DFT results

## Sc2SnP [Cmcm]
r²SCAN results
plasma frequency ω_p: 2.92 eV
square root of the mean-square Fermi velocity: 4.22 ×10⁵ m/s
ρ_0 × λ: 26.4 ×10⁻¹⁶ Ω m²
minimum plasma energy ħω_p: 2.37 eV
ω_p,max: 3.74 eV
figure of merit ρλ along the optimal transport axis: 16.0 ×10⁻¹⁶ Ω m²

## Ca3RhIn3Ge2 [P-62m, No. 189]
r²SCAN results
ε_2^inter(0.5 eV): 8.3
ε_2^inter(0.75 eV): 18
ε_2^inter(1 eV): 24
ε_2^inter(1.25 eV): 24
ε_2^inter(1.5 eV): 23
ε_2^inter(2 eV): 21

## Cu3P2Se8 [P-3m1, No. 164]
HSE06 results
calculated electronic band gap: 0.99 eV

## LaPdPtAl [P-6m2]
r²SCAN results
occupation n_5d per Pt atom: 9.0
E_F-referenced center of mass of the occupied Pt 5d partial DOS: -3.66 eV
occupation n_3p per Al atom: 2.1
E_F-referenced center of mass of the occupied Al 3p partial DOS: -3.24 eV